Computed values

clean Ti(0001), ordered monolayer of the thiol C10H5F17S (R-SH → RS* + ½ H2, R = 1H,1H,2H,2H-perfluorodecyl), 2.69 molecules/nm², 1 per cell by rev-vdW-DF2 (remark: not checked against measurements; r2SCAN+rVV10's magnetism here may be an artefact; without spin, though the layer may be magnetic) → average reaction energy per adsorbate (uncoated surface and gas as reference, negative = favourable) -3.60 eV, area-normalised energy of reaction between the uncoated substrate and the vapour (negative when exothermic) -9.7 eV/nm²
bare Ru(0001), ordered monolayer of the phosphonic acid C7H9O3P (R-PO(OH)2 → RPO3H* + ½ H2, R = benzyl), 3.17 molecules per nm², 1 per cell by rev-vdW-DF2 (remark: not checked against measurements) → average reaction energy per adsorbate (uncoated surface and gas as reference, negative = favourable) -2.45 eV, area-normalised energy of reaction between the uncoated substrate and the vapour (negative when exothermic) -7.8 eV/nm², bare-substrate work function 5.38 eV
clean Ni(111), ordered monolayer of the thiol C11H24S (R-SH → RS* + ½ H2, R = undecyl), 5.5 molecules/nm², 2 per cell by BEEF-vdW on rev-vdW-DF2 geometries (remark: not checked against measurements) → average reaction energy per adsorbate (uncoated surface and gas as reference, negative = favourable) -1.86 eV, bare-substrate work function 5.28 eV
clean Ag(111), ordered monolayer of the alcohol C12H26O (R-OH → RO* + ½ H2, R = dodecyl), 3.97 molecules/nm², 2 per cell by rev-vdW-DF2 (remark: not checked against measurements) → average reaction energy per adsorbate (uncoated surface and gas as reference, negative = favourable) -0.71 eV, area-normalised energy of reaction between the uncoated substrate and the vapour (negative when exothermic) -2.8 eV/nm², bare-substrate work function 4.80 eV